Simulation summary

With DFT (PBEsol), we obtain for orthorhombic NbTaAsP in Imm2 (-0.8% strain applied along the [010] axis) a calculated band gap Eg of 0.00 eV.